DFT results

When a Ga atom (bonded to 4 O; 2.67 Å from the defect) at interstitial H (charge -1; as a hydroxyl; nearest metals Zn at 2.3 Å, Ga at 2.4 Å, Zn at 2.6 Å, Ga at 2.7 Å and Zn at 2.7 Å) in am-InGaZnO$_{4}$ is calculated with LAK on r²SCAN geometries (remark: such values missed their lab check; a learned potential made the glass; the structure isn't a minimum in HSE06; it may ionize in a larger cell; metals trap two of the electrons, and in HSE06 such forms are almost never as stable as charge +1; includes a lasting rearrangement of the glass), the ⁷¹Ga quadrupolar coupling constant C_Q is 11.1 MHz.